Simulation summary

Within DFT (r2SCAN), Si at the (21-31) twin boundary in hcp Ru (substituting for Ru, 1.07 solute atoms per nm²) is found to have a minimum Si-Ru distance of 2.34 Å, a Bader charge of the Si solute of 0.58 e and a Δδ_n (normal expansion, relative to clean GB) of -0.02 Å.